Simulation summary

[DFT-r2SCAN] orthorhombic ordered Cd0.75Hg0.25S0.5Se0.5 (space group Pmm2), antimony on the sulfur site (Sb_S) (next to 2 Cd and 2 Hg), 1 in 8: substitution energy E_sub = 2.0 eV
[DFT-PBE] ordered GaSe0.5S0.5, neutral vacant sulfur site (Va_S) in a sheet, 32-atom cell, from the pure elements: defect formation energy = 2.7 eV